crystal & symmetry & case & method & result \\
\hline
CaB2Se4 & I4/m & - & r²SCAN & mean electron mass 0.86 electron masses \\
Ga4Al2P3As3 & Pm & +3.6% uniaxial strain along [100], other dimensions held & PBEsol+D3(BJ) & hole mass (harmonic mean over directions) 0.165 m_e \\
HfO & P-62m & -1% uniaxial strain along [11-20] & r²SCAN & density of states within about 0.2 eV of the Fermi level 0.016 states/eV per atom; energy relative to the unstrained cell 1.296 meV/atom; uniaxial stress, positive in tension -3.363 GPa \\
zinc fluorotitanate (ZnTiF6) & P-31c & - & GGA-PBEsol & lattice constant a 5.018 Å; lattice constant c 9.223 Å; density 3.753 g/cm³; mean distance to the nearest neighbour 1.892 Å \\
PbVS3 & Cmc21 & antiferromagnetic order between adjacent (001) planes & r²SCAN & net moment 0.00 μB per atom \\
Fe4CoSe8 & C2/m & - & PBEsol+DMFT & largest lasting moment of a d shell in the paramagnet 1.597 μB; largest instantaneous moment of a d shell 2.291 μB; mass enhancement of the quasiparticles 2.707 \\
GaBNSb & P3m1 & - & rev-vdW-DF2 & energy of formation 0.14 eV per atom \\
Ru3Ni & P4/mmm & - & r²SCAN & energy of formation 0.17 eV per atom \\